First-principles data

When KLi$_{2}$TlCl$_{4}$ (I422) is calculated with r2SCAN+rVV10, the net magnetization is 0.0 μB/atom.